Calculated properties

TiPd7 (Fm-3m, cubic) / hybrid DFT (HSE06) / calculated band gap: 0.00 eV
ordered Hf0.5Ti1.5Zn (P-3m1, trigonal) / DFT (PBEsol) / calculated band gap: 0.00 eV
scheelite-type ZrGeO4, +3% biaxial strain parallel to (001) / hybrid DFT (HSE06) / calculated band gap: 5.30 eV
ordered Cs0.5K0.5BeBr3 (Cm, monoclinic), +1.5% biaxial strain parallel to (100) / DFT (PBEsol) / calculated band gap: 4.34 eV
BeCu2SiS4 (I-42m, tetragonal), +1% biaxial strain parallel to (100) / DFT-LDA / calculated band gap: 1.41 eV
Cu2CdTiS4 (I-42m, tetragonal), -1% strain applied along the [100] axis / GLLB-SC / calculated band gap: 1.74 eV
ordered Sc0.4Ga0.2Al0.4N (R3m, rhombohedral) / GW (G₀W₀@r2SCAN) / calculated band gap: 1.85 eV
FrLi3S2 (P-3m1, trigonal), under biaxial strain of +2% in the (10-10) plane, other dimensions fixed / hybrid DFT (HSE06) / calculated band gap: 3.47 eV
YZr3 (P4/mmm) / WC / calculated band gap: 0.00 eV
GaAl2As3 (C222, orthorhombic), using the GaAl2P3 cell parameters / DFT-LDA / calculated band gap: 1.26 eV
Te2Se (R3m), -3% biaxial strain in the (0001) plane / r2SCAN0 / calculated band gap: 1.33 eV
LaGeN2F (Cmcm, orthorhombic), -1.6% strain applied along the [100] axis / GW (G₀W₀@r2SCAN) / calculated band gap: 2.87 eV